PdNiGe2 in #31, +2% [001] uniaxial strain, lateral dimensions fixed by LAK → density of electronic states g(E) within roughly 0.2 eV on either side of the Fermi level 0.299 states/eV per atom
Sn2GeC in P3m1 by DFT-PBEsol → density of electronic states g(E) within roughly 0.2 eV on either side of the Fermi level 0.269 states/eV per atom, mean magnitude of the group velocity on the Fermi surface 4.483 10⁵ m/s